* Al solute at the Σ7(321)[$\bar{1}$11] STGB of fcc Ir, Ir substitutional site, 3.5 Å off the boundary plane, 1 solute/0.83 nm²: r2SCAN (remark: this method missed its lab check) impurity segregation energy with respect to the substitutional position in bulk Ir (negative = attractive) -0.02 eV